First-principles data

compound & system & theory & remark & result \\
\hline
scission of surface-bound Al(CH$_3$)BrCl into surface-bound AlBrCl and CH$_3$ on the Al/Sc termination of Al$_3$Sc(111) & - & rev-vdW-DF2 & this method missed its lab check & activation energy from the adsorbed reactant 0.89 eV; E$_{TS}$ relative to the gas-phase reactant -0.97 eV \\
bare (0001) surface of α-Al$_2$O$_3$ & C atom (in C2H5; bonded to 3 H and C) of reacted GaEt3 (split into C4H10Ga (on Al and O) and C2H5 (on Al)), adsorbed at a surface density of 0.73 × 10¹⁴ per cm² & r²SCAN ΔSCF on r²SCAN+rVV10 geometries & not checked against measurements; other products may be lower & ΔE$_B$(C 1s) relative to C bound to 3 H and C in the free Ga(C2H5)3 molecule -1.20 eV; initial-state part of the C 1s shift (relative to C bonded to 3 H and C in gaseous GaEt3) -0.32 eV; final-state (screening) part of the C 1s shift (relative to C bonded to 3 H and C in gaseous GaEt3) -0.88 eV \\
amorphous In-Ga-Zn oxide (In:Ga:Zn = 3:1:2) & Zn atom (bonded to 4 O; 3.63 Å from the defect) at an O vacancy (charge 0; the missing O was bonded to 1 In, 1 Ga and 2 Zn; nearest metals Ga at 1.8 Å, Zn at 1.9 Å, Zn at 2.4 Å, In at 2.5 Å and In at 3.4 Å) & DFT-r2SCAN & not checked against measurements; a learned potential made the glass; with the core hole its sign may differ & initial-state Zn 1s binding energy relative to the average for zinc in the defect-free film -0.43 eV; defect-induced initial-state shift in the Zn 1s binding energy of the same atom 0.10 eV \\
hydroxylated wz-ZnO(0001) (5.6 μ-OH nm⁻²) & O atom (in ClMoO2; bonded to Mo, and to Zn of the surface) of the adsorbed product of the step O-H* + MoO2Cl2 → O-MoO2Cl* + HCl, adsorbed at a surface density of 0.92 × 10¹⁴ per cm² & r²SCAN ΔSCF on r²SCAN+rVV10 geometries & not checked against measurements; the slab has an unscreened polarization field; the product may have lower forms & O 1s initial-state shift vs. Mo-bound O in MoO$_2$Cl$_2$(g) -3.31 eV \\